Simulation summary

| crystal | case | theory | ionisation energy [eV] |
|---|---|---|---|
| Ga6Te2SeS3 | 2D sheet | DFT-PBE | 5.70 |